DFT results

Q: What does a learned potential (on structures that it relaxed and DFT didn't) give for orthorhombic ZrTiSi2 in Pmn2_1 (ion: Si, by: vacancy, directions: 1)?
A: The Si vacancy migration barrier along the lowest-energy path (machine-learning potential) is 0.78 eV.